{"compound": "BAs", "space_group": "F-43m", "system": "intrinsic SF on (111), repeated every 47 Å", "method": "HSE06 on r2SCAN geometries", "remark": "a shift away from the gap comes only from the repetition", "calculated band gap narrowing [eV]": 0.016, "valence band edge relative to the perfect crystal's [eV]": 0.047, "conduction band edge relative to the perfect crystal's [eV]": 0.031}
{"compound": "InP", "space_group": "P6_3mc", "system": "four-layer cubic inclusion on (0001), both faces together, repeated every 55 Å", "method": "TASK on r2SCAN geometries", "remark": "not checked against measurements; a shift away from the gap comes only from the repetition", "calculated band gap narrowing [eV]": 0.037, "valence band edge relative to the perfect crystal's [eV]": -0.003, "conduction band edge relative to the perfect crystal's [eV]": -0.040}
{"compound": "GaSb", "space_group": "F-43m", "system": "coherent twin boundary with (111) as the twin plane, a rotation twin, under 2% compressive biaxial strain in the plane, repeated every 36 Å", "method": "HSE06 on r2SCAN geometries", "remark": "not checked against measurements; a shift away from the gap comes only from the repetition", "calculated band gap narrowing [eV]": -0.008, "valence band edge relative to the perfect crystal's [eV]": 0.013, "conduction band edge relative to the perfect crystal's [eV]": 0.021}
{"compound": "GaN", "space_group": "P6_3mc", "system": "I3 (T2) fault on the (0001) plane, repeated every 52 Å", "method": "HSE06 on r2SCAN geometries", "remark": "may be wrong, to judge by measurements", "calculated band gap narrowing [eV]": 0.069, "valence band edge relative to the perfect crystal's [eV]": 0.035, "conduction band edge relative to the perfect crystal's [eV]": -0.034}
{"compound": "ZnO", "space_group": "P6_3mc", "system": "(0001) intrinsic stacking fault with ...ABABCACA... stacking, under 2% tensile biaxial strain in the plane, repeated every 51 Å", "method": "r²SCAN", "remark": "not checked against measurements", "calculated band gap narrowing [eV]": 0.105, "valence band edge relative to the perfect crystal's [eV]": 0.066, "conduction band edge relative to the perfect crystal's [eV]": -0.039}
{"compound": "GaP", "space_group": "F-43m", "system": "intrinsic SF on (111), under 2% compressive biaxial strain in the plane, repeated every 44 Å", "method": "TASK on r2SCAN geometries", "remark": "not checked against measurements; a shift away from the gap comes only from the repetition", "calculated band gap narrowing [eV]": -0.005, "valence band edge relative to the perfect crystal's [eV]": 0.019, "conduction band edge relative to the perfect crystal's [eV]": 0.024}
{"compound": "GaAs", "space_group": "P6_3mc", "system": "I3 (T2) fault on the (0001) plane, repeated every 53 Å", "method": "TASK on r2SCAN geometries", "remark": "not checked against measurements; a shift away from the gap comes only from the repetition", "calculated band gap narrowing [eV]": -0.002, "valence band edge relative to the perfect crystal's [eV]": -0.008, "conduction band edge relative to the perfect crystal's [eV]": -0.006}
{"compound": "SiC", "space_group": "P6_3mc", "system": "(1,2) stacking fault on (0001), 4H polytype, Zhdanov numbers counted towards the Si face, repeated every 48 Å", "method": "TASK on r2SCAN geometries", "remark": "not checked against measurements; a shift away from the gap comes only from the repetition", "calculated band gap narrowing [eV]": -0.024, "valence band edge relative to the perfect crystal's [eV]": 0.009, "conduction band edge relative to the perfect crystal's [eV]": 0.033}